Simulation summary

Formula	Space group	Theory	Computed bandgap energy [eV]
BiPd₆	R3̄m	DFT (r2SCAN)	0.00
Cu₄IBr₂Cl	I4̄2m	hybrid DFT (HSE06)	2.37